NiSi (MnP-type), (110) twin boundary, As on Si site, solute concentration at the boundary of 1 atom/0.68 nm²
functional: RPBE
remark: not checked against measurements
segregation energy from a substitutional site in bulk NiSi (negative if bound) (most stable site): -0.14 eV